Simulation summary

TASK predicts that C interstitial near the nitrided SiO2/4H-SiC interface on the polar faces (0.6 Å into the amorphous SiO2 from interface 2, the C face, (000-1), of 4H-SiC against nitrided SiO2, bonded to 1 C + 1 O at charge +2, bonded to 1 C + 1 O + 1 Si at charge -2) (remark: one site in one model; includes a wider rearrangement of the stack; the defect moves or rebonds away from this site; the same calculation in HSE06 missed its lab check) has a U_eff (q = 0) of 3.07 eV and a U_eff (q = -1) of 0.96 eV.